First-principles data

orthorhombic SrB2O4 in Cccm, on the lattice of CaB2O4
functional: DFT (r2SCAN)
mean distance to the nearest neighbour: 1.603 Å
mean distance from the Sr site to its 8 nearest neighbours: 2.474 Å

hexagonal Sn3Sc3Si2 in P-62m, +3.6% shear strain between [1-100] and [11-20]
functional: DFT (r2SCAN)
mean distance to the nearest neighbour: 2.763 Å
shortest distance from Sc to its first shell of neighbours: 2.862 Å
longest distance from Sc to its first shell of neighbours: 3.208 Å